Simulation summary

Sc<sub>2</sub>Ge (P4/nmm) / PBEsol / electronic DOS in a window of about ±0.4 eV centered on the Fermi energy 0.921 states/eV per atom
CaBi<sub>2</sub>O<sub>4</sub> (R-3m) / mBEEF / effective mass of electrons 1.65 mₑ
(100)-oriented SrMg<sub>2</sub>PtGa surface (I4mm), 4.4 Å film / HSE06 / computed bandgap energy 0.0 eV
(11-20)-oriented PtAgCu<sub>5</sub>Al surface (R3m), 10.4 Å film / vdW-DF-C09 / work function 4.7 eV